Calculated properties

Crystal  Space group  Theory  Highest Γ-point phonon frequency of the simulation cell [cm-1]
Tl3AsO4  P63  DFT (PBEsol)  772.0